Simulation summary

Ta at the Σ5(001) twist GB in fcc Rh, substituting for Rh, 2.77 solute atoms per nm²
functional: DFT (r2SCAN)
remark: the solute changed the boundary's structure
closest Ta-Rh approach: 2.66 Å
Bader charge of the Ta solute: 1.64 e
expansion normal to the boundary relative to the clean boundary: 0.05 Å